AgCa3Pd2 in P4/mmm, No. 123, neutral Ag vacancy defect (Vac_Ag), 24-atom simulation cell, with respect to the elemental phases by r2SCAN -> defect formation enthalpy ΔH_f 0.6 eV